Calculated properties

The etch step CH3F(g) → CH3 (on 3 Ta) + F (on 3 Ta) (CH3F breaking its C-F bond) on clean Ta-terminated θ-TaN(0001) (surface unit cell of 0.89 nm²) was studied in r²SCAN+rVV10 (remark: its electronic state is in doubt; the surface is metastable, as it has a lower form), where its ZPVE correction to the adsorption energy before reaction equals 0.03 eV and its change in zero-point energy from the separated reactants to the product equals -0.08 eV.
Within r²SCAN+rVV10, the ligand transfer F* + BBr3 → Br* + BFBr2, which hands Br to a top Sc atom (originally bonded to 5 F) on ScF₃(100) at its fivefold site (surface unit cell of 1.62 nm²) is found to have a ZPVE correction to the adsorption energy before reaction of 0.02 eV and a ZPE(separated products) − ZPE(separated reactants) of 0.03 eV.